At the HSE06 level, a nanosheet of Al$_{2}$TeSe shows a computed energy gap of 2.3 eV.
According to AK13, rhombohedral Cd$_{5}$Zn$_{2}$S$_{6}$Se (R3m, no. 160) has a computed energy gap of 2.7 eV.
In the lab, unstrained SnO2 (P42/mnm) shows an electron mass of 0.3 m_e (density-of-states). According to AM05, rutile tin(IV) oxide (+1.5% biaxial strain in the (100) plane) has a CBM effective mass of 0.17 mₑ.
At the WC level, tetragonal Y$_{3}$O$_{4}$Br (P4/mmm, no. 123) shows a harmonic mean of the directional hole effective masses of 1.153 mₑ.